crystal, space group, case, functional, remark, result
C4V3W, "Pm-3m, cubic", -, PBEsol, -, density of states within about 0.2 eV of the Fermi level 0.533 states/eV per atom
AuCu3-type Sn3Th, -, -1% (001) biaxial strain, rSCAN, -, "density of states within about 0.2 eV of the Fermi level 0.685 states/eV per atom; energy relative to the unstrained cell 1.095 meV/atom; mean in-plane stress, positive in tension -0.585 GPa"
GaB2N2Sb, Cm, at 8 GPa, optB88-vdW, -, density of states within about 0.2 eV of the Fermi level 0.258 states/eV per atom
Hf4PdCd, C2/m, -, PBE, -, density of states within about 0.2 eV of the Fermi level 0.515 states/eV per atom
TaTe2, P63/mmc, -, PBE+D3(BJ), -, density of states within about 0.2 eV of the Fermi level 0.922 states/eV per atom
B3In2PSb4, "R3m, rhombohedral", -, PBE, -, density of states within about 0.2 eV of the Fermi level 0.351 states/eV per atom
HfNi6Zr, "P-6m2, hexagonal", +3% strain applied along the [11-20] axis, rSCAN, -, density of states within about 0.2 eV of the Fermi level 0.259 states/eV per atom
Co2Ni3Pd, "P3m1, trigonal", -, PBEsol, -, density of states within about 0.2 eV of the Fermi level 1.225 states/eV per atom; spin polarisation near the Fermi level -72.64 %; largest spin moment on one atom 1.764 μB
C3Ge2Si5, "I-4m2, tetragonal", +1.6% (001) biaxial strain, PBE+D3(BJ), -, "density of states within about 0.2 eV of the Fermi level 0.192 states/eV per atom; mean in-plane stress, positive in tension 2.445 GPa"
NbO3Pb, "Pm-3m, cubic", -, PBEsol, -, density of states within about 0.2 eV of the Fermi level 0.379 states/eV per atom
AlGeSiO6, P2, -, PBEsol, -, density of states within about 0.2 eV of the Fermi level 0.764 states/eV per atom
B1 HfN, -, -, PBEsol, -, density of states within about 0.2 eV of the Fermi level 0.302 states/eV per atom; mean Fermi velocity 11.01 10⁵ m/s
AlCuLa2, "P4/mmm, tetragonal", -0.5% strain applied along the [001] axis, PBEsol, -, density of states within about 0.2 eV of the Fermi level 0.879 states/eV per atom; mean Fermi velocity 3.188 10⁵ m/s
Cl6K2W, "Fm-3m, cubic", -, PBEsol, -, density of states within about 0.2 eV of the Fermi level 1.060 states/eV per atom
Ce3Tl, "Pm-3m, cubic", +2% (001) biaxial strain, r2SCAN, -, density of states within about 0.2 eV of the Fermi level 1.651 states/eV per atom; mean Fermi velocity 0.971 10⁵ m/s; spin polarisation near the Fermi level 70.26 %; largest spin moment on one atom 1.321 μB
ClNiPZn, "I-4m2, tetragonal", 1.5 GPa, r2SCAN, -, density of states within about 0.2 eV of the Fermi level 0.531 states/eV per atom
InTi, "P4/mmm, tetragonal", -, PBEsol, -, density of states within about 0.2 eV of the Fermi level 0.786 states/eV per atom; mean Fermi velocity 3.726 10⁵ m/s
MoW7, "C2/m, monoclinic", -, r2SCAN, -, density of states within about 0.2 eV of the Fermi level 0.428 states/eV per atom
ReTe4W, -, ultrathin sheet, PBEsol, -, density of states within about 0.2 eV of the Fermi level 0.339 states/eV per atom
NiRu, "P4/mmm, tetragonal", -, PBE, -, density of states within about 0.2 eV of the Fermi level 1.427 states/eV per atom; mean Fermi velocity 3.553 10⁵ m/s
S3SeTiW, "P3m1, trigonal", 1.5 GPa, GFN1-xTB (tight binding), doubtful: it relaxed to a cell whose proportions differ from the given one's by over 8%, density of states within about 0.2 eV of the Fermi level 0.517 states/eV per atom
O3TiY, "Pm-3m, cubic", at the lattice parameters of YAlO3, PBE, -, density of states within about 0.2 eV of the Fermi level 0.315 states/eV per atom
Fe2Ni3Pt3, "P4mm, tetragonal", +2% strain applied along the [001] axis, AM05, -, density of states within about 0.2 eV of the Fermi level 0.868 states/eV per atom; spin polarisation near the Fermi level -58.15 %; largest spin moment on one atom 2.998 μB
Al8CaEu, "Cmmm, orthorhombic", -, AM05, doubtful, density of states within about 0.2 eV of the Fermi level 0.335 states/eV per atom; spin polarisation near the Fermi level 11.76 %
Hf4WC5, R-3m, -1% biaxial strain in the (0001) plane, PBEsol, -, "density of states within about 0.2 eV of the Fermi level 0.194 states/eV per atom; energy relative to the unstrained cell 4.086 meV/atom; mean in-plane stress, positive in tension -5.847 GPa"
NiCu2, I4/mmm, -, LDA, doubtful, density of states within about 0.2 eV of the Fermi level 0.604 states/eV per atom
Ga3Ni5, "Cmmm, orthorhombic", +3% strain applied along the [100] axis, revTPSS, -, density of states within about 0.2 eV of the Fermi level 0.455 states/eV per atom
As2CdSi, "P3m1, trigonal", 1 GPa, PBE+D3(BJ), -, density of states within about 0.2 eV of the Fermi level 0.369 states/eV per atom; mean Fermi velocity 4.007 10⁵ m/s
CdSnTe2, P4mm, -, PBE, -, density of states within about 0.2 eV of the Fermi level 0.409 states/eV per atom
FeCo3PtNi3, P-4m2, "+1.6% uniaxial strain along [001], other dimensions held", PBE, -, density of states within about 0.2 eV of the Fermi level 1.017 states/eV per atom; spin polarisation near the Fermi level -64.62 %; largest spin moment on one atom 2.716 μB
N2NbTi, "P4/mmm, tetragonal", +1.6% (110) biaxial strain, r2SCAN, -, "density of states within about 0.2 eV of the Fermi level 0.488 states/eV per atom; energy relative to the unstrained cell 11.28 meV/atom; mean in-plane stress, positive in tension 10.92 GPa"
CNb2O, "R-3m, rhombohedral", +1% strain applied along the [1-100] axis, PBEsol, -, "density of states within about 0.2 eV of the Fermi level 0.300 states/eV per atom; mean Fermi velocity 7.216 10⁵ m/s; energy relative to the unstrained cell 1.024 meV/atom; uniaxial stress, positive in tension 2.899 GPa"